{"compound": "Fe5IrPt2", "space_group": "I4/mmm", "method": "r2SCAN", "elastic anisotropy index Aᵁ": 1.9}
{"compound": "TiNi2Al3", "space_group": "P4/mmm, no. 123", "method": "r2SCAN", "elastic anisotropy index Aᵁ": 0.98}
{"compound": "MgCr4Se8", "space_group": "F-43m, no. 216", "method": "r2SCAN", "elastic anisotropy index Aᵁ": 0.43}
{"compound": "Y5Rh4Ir", "space_group": "P4/mmm, no. 123", "method": "r2SCAN", "elastic anisotropy index Aᵁ": 0.16}
{"compound": "LaNiPdSn2", "space_group": "P4/nmm, no. 129", "method": "r2SCAN", "elastic anisotropy index Aᵁ": 0.57}
{"compound": "TaCuSn2", "space_group": "P4/nmm, no. 129", "method": "r2SCAN", "elastic anisotropy index Aᵁ": 0.93}
{"compound": "Sr2MnPd3Sb4", "space_group": "P-4m2, no. 115", "method": "r2SCAN", "elastic anisotropy index Aᵁ": 0.20}
{"compound": "KZrTe2", "space_group": "R3m", "method": "r2SCAN+rVV10", "elastic anisotropy index Aᵁ": 0.22}
{"compound": "Zr2Ni3PtSi4", "space_group": "P-4m2, no. 115", "method": "r2SCAN", "elastic anisotropy index Aᵁ": 0.20}
{"compound": "kappa-Hf9Mo4S", "method": "r2SCAN", "elastic anisotropy index Aᵁ": 2.9}
{"compound": "Mn2FeSi", "space_group": "Pmmm, no. 47", "method": "r2SCAN", "elastic anisotropy index Aᵁ": 1.9}
{"compound": "MoCo2Ni", "space_group": "I4/mmm, no. 139", "method": "r2SCAN", "elastic anisotropy index Aᵁ": 4.7}
{"compound": "TiFe3", "space_group": "P4/mmm, no. 123", "method": "r2SCAN", "elastic anisotropy index Aᵁ": 0.11}
{"compound": "HfVSi", "space_group": "I4/mmm", "method": "r2SCAN", "elastic anisotropy index Aᵁ": 8.1}
{"compound": "V5W4Zn", "space_group": "P4/mmm, no. 123", "method": "r2SCAN", "elastic anisotropy index Aᵁ": 0.29}
{"compound": "FeRuIrSi", "space_group": "F-43m, no. 216", "method": "r2SCAN", "elastic anisotropy index Aᵁ": 0.24}
{"compound": "Cu3MnSe4", "space_group": "I-42m, no. 121", "method": "r2SCAN", "elastic anisotropy index Aᵁ": 1.1}
{"compound": "MgZr5Ru4", "space_group": "P4/mmm, no. 123", "method": "r2SCAN", "elastic anisotropy index Aᵁ": 0.66}
{"compound": "Na2Ca2Ta3O10", "space_group": "I4/mmm, no. 139", "method": "r2SCAN", "elastic anisotropy index Aᵁ": 2.5}
{"compound": "CsFeCl4 (caesium tetrachloroferrate(III))", "space_group": "Pnma, no. 62", "method": "r2SCAN+U+rVV10", "elastic anisotropy index Aᵁ": 3.6}
{"compound": "Au4ZnIn2Sn3", "space_group": "P3m1", "method": "r2SCAN", "elastic anisotropy index Aᵁ": 0.88}
{"compound": "Hf2Cr3Fe", "space_group": "C2/m, no. 12", "method": "r2SCAN", "elastic anisotropy index Aᵁ": 0.95}
{"compound": "Ca8Zn2Al", "space_group": "Immm, no. 71", "method": "r2SCAN", "elastic anisotropy index Aᵁ": 1.4}
{"compound": "Ti2FeIr2CuAl2", "space_group": "P-4m2, no. 115", "method": "r2SCAN", "elastic anisotropy index Aᵁ": 1.2}